the gas-phase reaction GaMe2(OiPr) → GaMe2(OH) + propene
functional: CCSD(T)//PBE0-D3(BJ)
remark: not checked against measurements
activation enthalpy at 298 K (one step): 262.6 kJ/mol

gas-phase reaction La(NEt2)3 + NH3 → La(NH2)(NEt2)2 + HNEt2
functional: ωB97M(2)//PBE0-D3(BJ)
remark: not checked against measurements; the saddle lies below the separated products; the reactants first form a complex; the barrier from the reactants' complex may be much higher
activation enthalpy at 298 K (one step, from separated reactants): -39.1 kJ/mol